DFT results

According to r²SCAN, cleavage along a (0001) plane doped with Ni at Ru sites in Ru (space group P6_3/mmc, No. 194) (Γ_Ni = 3.95 nm⁻² (1 per 4 primitive 2D cells), cell charge q = 0, cleaved between atomic planes spaced by 2.13 Å) (remark: this method missed its lab check) has a change in the relaxed work of separation per Ni atom (its segregation energy from the crystal to the new surface, negative if it embrittles) of -0.53 eV and a relative change in the relaxed work of separation (from the pure crystal's) of -5.9 %. At the RPBE on rescaled r2SCAN geometries level, cleavage through a sheet of Ni on Cu sites in the (100) plane of Cu (space group Fm-3m) (3.92 Ni per nm² or 1 per 4 primitive cells of the plane, neutral cell, cut between atomic planes 1.79 Å apart) (remark: the same calculation in r2SCAN missed its lab check) shows a change in the relaxed work of separation per Ni atom (its segregation energy from the crystal to the new surface, negative if it embrittles) of 0.35 eV and a relative change in the relaxed work of separation (from the pure crystal's) of 8.3 %.